Computed values

| formula | case | method | remark | E_rel at s = 0.06 Å (reference: s = 0) [meV per 4-atom cell] | E_rel at s = 0.14 Å (reference: s = 0) [meV per 4-atom cell] | E_rel at s = 0.21 Å (reference: s = 0) [meV per 4-atom cell] | E_rel at s = 0.29 Å (reference: s = 0) [meV per 4-atom cell] | E_rel at s = 0.37 Å (reference: s = 0) [meV per 4-atom cell] |
|---|---|---|---|---|---|---|---|---|
| monolayer SnTe in the SnS structure | at +2% strain along the armchair axis with the other axis held, uniform polarization reversal at fixed lattice, s is the path length over all atoms | r²SCAN+rVV10 | not checked against measurements | 3.5 | 12.7 | 22.6 | 29.2 | 31.2 |